Sc2(SeO3)3 (P63/m) by r2SCAN → net magnetic moment μ 0.00 Bohr magnetons per atom
Ca2Pt3O8 (R-3m) by r2SCAN → net magnetic moment μ 0.00 Bohr magnetons per atom
Sr3MgO (Pm-3m) by r2SCAN (remark: the magnetic order is undecided) → net magnetic moment μ 0.07 Bohr magnetons per atom
HgNi2S3 (P-3m1) by r2SCAN → net magnetic moment μ 0.00 Bohr magnetons per atom
Li2HfF6 (P-31m) by r2SCAN → net magnetic moment μ 0.00 Bohr magnetons per atom
Nb4V2Si5 (Ibam) by r2SCAN → net magnetic moment μ 0.00 Bohr magnetons per atom
Be2Pb2AsP3 (C2) by r2SCAN → net magnetic moment μ 0.00 Bohr magnetons per atom
Ti8N5 (P-4m2) by r2SCAN → net magnetic moment μ 0.00 Bohr magnetons per atom
orthorhombic MnCoSi (Pnma) by r2SCAN → net magnetic moment μ 1.32 Bohr magnetons per atom
Ni6GaTe2 (I4mm) by r2SCAN → net magnetic moment μ 0.00 Bohr magnetons per atom
LiPd4Zn8 (I4/mmm) by r2SCAN → net magnetic moment μ 0.00 Bohr magnetons per atom
double perovskite Sr2YNbO6 by r2SCAN → net magnetic moment μ 0.00 Bohr magnetons per atom
Sc3MgIn2 (C2/m) by r2SCAN → net magnetic moment μ 0.00 Bohr magnetons per atom
KOCN (Ima2) by r2SCAN → net magnetic moment μ 0.00 Bohr magnetons per atom
ZrFe6Ge6 (P6/mmm) by r2SCAN → net magnetic moment μ 0.00 Bohr magnetons per atom
Sr2MgNi16 (R3m) by r2SCAN → net magnetic moment μ 0.45 Bohr magnetons per atom
InGaAl2O6 (C2/c) by r2SCAN → net magnetic moment μ 0.00 Bohr magnetons per atom
Cr2B (Fddd) by PBEsol → net magnetic moment μ 0.00 Bohr magnetons per atom
cubic YSn3 by r2SCAN → net magnetic moment μ 0.00 Bohr magnetons per atom
RbTaO3 (Pm-3m) by r2SCAN → net magnetic moment μ 0.00 Bohr magnetons per atom
Ti5Te8 (C2/m) by r2SCAN → net magnetic moment μ 0.00 Bohr magnetons per atom
zinc blende CdS by r2SCAN → net magnetic moment μ 0.00 Bohr magnetons per atom
ZnBe2Se3 (Cc) by r2SCAN → net magnetic moment μ 0.00 Bohr magnetons per atom
CrO3 (Ama2) by r2SCAN+rVV10 → net magnetic moment μ 0.00 Bohr magnetons per atom
La2SnSe (I41/amd) by r2SCAN+rVV10 → net magnetic moment μ 0.00 Bohr magnetons per atom
Ba2HgIn3 (Cm) by r2SCAN → net magnetic moment μ 0.00 Bohr magnetons per atom
ordered Hf0.5Zr0.5N (P4/mmm) by r2SCAN → net magnetic moment μ 0.00 Bohr magnetons per atom
B2 CaCd (Pm-3m) by r2SCAN → net magnetic moment μ 0.00 Bohr magnetons per atom
HfCuSi2 (P4/nmm) by r2SCAN → net magnetic moment μ 0.00 Bohr magnetons per atom
CrB-type TaB by r2SCAN → net magnetic moment μ 0.00 Bohr magnetons per atom
MnFe3Si4 (R3) by r2SCAN → net magnetic moment μ 0.65 Bohr magnetons per atom
Mg2AsN3 (Cmc21) by r2SCAN → net magnetic moment μ 0.00 Bohr magnetons per atom